Mg2Ni2H [Cmce] was studied in r²SCAN, where its modulus of elasticity in shear equals 35 GPa and its Young's modulus equals 94 GPa.
Co<sub>4</sub>Mn<sub>2</sub>B<sub>3</sub> [Pmma, #51] was studied in r²SCAN, where its magnetization M equals 1.27 μ_B/atom.
Within Boltzmann equation in PET-OMat, on a structure that the potential relaxed and DFT didn't, VLuGe [I4/mmm, #139] (temperature: 300) is found to have a mean relative phonon linewidth at 300 K (BTE, machine-learning potential) of 1.40 %, a fractional contribution of the wave-like channel to κ<sub>ph</sub> at T = 300 K from the BTE using a machine-learning potential (MLP) of 2.00 %, a fractional four-phonon scattering rate Γ<sub>4</sub>/Γ<sub>tot</sub> of heat-carrying phonons at 300 K from the Boltzmann transport equation (BTE) using an ML interatomic potential of 5.0 % and a phonon mean free path at 50% cumulative lattice thermal conductivity at 300 K (BTE, machine-learning potential) of 28.3 nm.
Within r²SCAN+rVV10, Sn<sub>2</sub>Sb<sub>2</sub>O<sub>5</sub> [P2<sub>1</sub>/c, #14] is found to have a volumetric mass density of 6.76 g/cm3, an energy relative to competing phases of 55 meV/atom, a cohesive energy of the solid of 4.49 eV atom⁻¹ and a Fermi-level density of states of 0.05 per eV per atom.